DFT results

an extra N atom in amorphous Ta50N32O18, mean over cells, without zero-point energy | PBEsol on rescaled r2SCAN geometries (remark: not checked against measurements; a cell of the glass isn't fully settled; the settled glass's own saddles weren't calculated, which makes the barrier unsure; an unconverged hop may be higher; exchange with the host's own atoms wasn't searched, and may be easier; for H in metallic glasses such barriers are mostly above the measured ones; a learned potential made the glass) | permeation activation energy EP per atom with respect to N₂ gas 0.12 eV
an extra He atom in amorphous WN, in one cell, at the highest saddle of the easiest endless path, with nearby atoms W 1.90, W 2.03, N 2.11, N 2.17 Å away, without zero-point energy | r2SCAN meta-GGA (remark: not checked against measurements; for H in metallic glasses such barriers are mostly above the measured ones; a learned potential made the glass) | activation energy for helium permeation per atom, relative to the gas 4.22 eV | activation energy for diffusion Qd 3.36 eV
one additional F atom incorporated in an amorphous Ir₄₅Ta₅₅ matrix, in one cell, at the highest saddle of the easiest endless path, with nearby atoms Ta 2.03, Ta 2.12, Ta 2.15, Ta 2.40 Å away, without zero-point energy | PBEsol on rescaled r2SCAN geometries (remark: not checked against measurements; for H in metallic glasses such barriers are mostly above the measured ones; a learned potential made the glass) | permeation activation energy EP per atom with respect to F₂ gas -0.26 eV
one additional Cl atom incorporated in an amorphous W₄N matrix, in one cell, at the highest saddle of the easiest endless path, with nearby atoms W 2.33, W 2.39, W 2.47, W 2.52, N 2.60, W 2.71, W 2.97 Å away, without zero-point energy | r2SCAN meta-GGA (remark: not checked against measurements; an unconverged hop may be higher; for H in metallic glasses such barriers are mostly above the measured ones; a learned potential made the glass) | permeation activation energy EP per atom with respect to Cl₂ gas 4.24 eV